Calculations on F substituting for O in Ag1 As1 O5 Sn1 (space group C2/c) (position 4e, fractional coordinates 0, 0.08, 0.25, with the crystal's decomposition phases as atomic reservoirs) with r2SCAN with HSE06 band edges yield a formation energy with Fermi level in mid gap of 0.11 eV.
With r2SCAN+rVV10 with HSE06 band edges, we obtain for a Zn-site vacancy in Ag1 In1 Te3 Zn1 (space group Cm) (in the growth regime where the defect forms most readily) (remark: further charges may be stable) a formation energy with Fermi level in mid gap of 0.34 eV.
Calculations on an O-site vacancy in cubic zirconium tungstate (space group P213) (4a site at x = 0.48, y = 0.48, z = 0.48, growth conditions giving the lowest defect formation energy) with r2SCAN with HSE06 band edges (remark: further charges may be stable) yield a formation energy with Fermi level in mid gap of -0.17 eV.
Calculations on Mn substituting for Ge in chalcopyrite BeGeN2 (in equilibrium with the host's decomposition products) with r2SCAN with HSE06 band edges yield a formation energy with Fermi level in mid gap of 1.71 eV.
With r2SCAN with HSE06 band edges, we obtain for a La-site vacancy in ZrCuSiAs-type LaZnAsO (in the growth regime where the defect forms most readily) a formation energy with Fermi level in mid gap of 2.18 eV.
With r2SCAN with HSE06 band edges, we obtain for Fe on Bi's site in Y3BiO7 (space group P-1) (site 1b at 0 0 0.5, in equilibrium with the phases into which the crystal would decompose) a formation energy with Fermi level in mid gap of 1.07 eV.
With r2SCAN+rVV10 with HSE06 band edges, we obtain for Sb on Se's site in La10Se19 (space group P42/n) (site 8g at 0.07 0.61 0.75, in the growth that favours it most) a formation energy with Fermi level in mid gap of 0.65 eV.
With r2SCAN with HSE06 band edges, we obtain for interstitial Ta in rhombohedral aluminium fluoride (in the growth regime where the defect forms most readily) a formation energy with Fermi level in mid gap of 6.12 eV.